{"formula": "substitutional Ta on Al sites at the Σ3 (112)[11̄0] STGB in CsCl-structured NiAl", "case": "solute concentration per unit boundary area: 4.98 nm⁻²", "xc": "r²SCAN", "shortest Ta-Ni distance [Å]": 2.47, "shortest Ta-Al distance [Å]": 2.87, "expansion normal to the boundary, relative to the clean one [Å]": 0.12}